compound; case; theory; remark; nearest-neighbour distance from the molecule's Ru to surface H [Å]; elevation of the precursor's Ru above the highest non-hydrogen atom of the undisturbed layer [Å]; Bader net charge of the adsorbate [e]
model SiOCH: methylated a-SiO2, 2.8 Si-CH3 nm⁻², 1.4 OH nm⁻²; "bis(ethylcyclopentadienyl)ruthenium adsorbed on a full inhibitor layer of 1,3-dimethylimidazol-2-ylidene (bound by IMe + H* → C5H9N2*; 0.7 per nm²), 1.45 nm² cell"; r²SCAN+rVV10; "one patch of a glass that a learned potential made; the slab may have a lower form"; 2.53; 2.1; 0.04
amorphous Si3N4 film surface with NH2 and NH site densities of 4.3 and 4.3 nm⁻², respectively; "bis(ethylcyclopentadienyl)ruthenium adsorbed on a full inhibitor layer of acetic acid (bound by AcOH + NH2* → C2H3O2* + NH3; 4.3 per nm²), 1.16 nm² cell"; r²SCAN+rVV10; "one patch of a glass that a learned potential made; the slab has a lower form"; 2.82; 0.8; 0.04